First-principles data

Formula & Space group & System & Theory & Ionization potential (IP) [eV] \\
\hline
LiAuS2 & C2/m & (100) surface, 16.8 Å film & SCAN & 6.21 \\
Zr$_{3}$TiS$_{8}$ & R$\bar{3}$m & freestanding sheet, 1L nanosheet & rVV10 & 6.45 \\
K3In2Br5 & I4/mmm & (110) surface, 9.8 Å film & DFT-r2SCAN & 4.68 \\
Lu$_{2}$Ge$_{2}$O$_{7}$ & C2/m & (110) face, t$_{film}$ = 5.4 Å & DFT-r2SCAN & 7.04 \\
Pb$_{3}$SeTe$_{2}$ & P4/nmm & (001) face, t$_{film}$ = 18.8 Å & DFT-PBEsol & 4.51 \\
K$_{2}$NaNbSe$_{4}$ & - & (100)-oriented film, ~12 Å thick, indexed on the ordered crystal's axes, outermost Se replaced by S & HISS+SOC & 6.31 \\
Ca$_{2}$MgO$_{3}$ & P$\bar{3}$m1 & (11$\bar{2}$0) face, t$_{film}$ = 6.5 Å & rev-vdW-DF2 & 4.22 \\
Ga$_{3}$Al$_{2}$N$_{2}$P$_{3}$ & Cm & (010) face, t$_{film}$ = 5.3 Å & DFT-PBEsol & 5.40 \\
Tl2ZrSe3 & P21/m & (010) surface, 8.0 Å film & HSE03 & 5.71 \\
La$_{2}$NiZnO$_{6}$ & R$\bar{3}$ & (11$\bar{2}$0) face, t$_{film}$ = 5.5 Å & DFT-PBEsol & 6.04 \\
beta-SrCN$_{2}$ & - & (11$\bar{2}$0) face, t$_{film}$ = 5.9 Å & r2SCAN+rVV10 & 3.71 \\
YScN$_{2}$ & I4$_{1}$/amd & (110) face, t$_{film}$ = 16.6 Å & DFT-HSE06 & 3.55 \\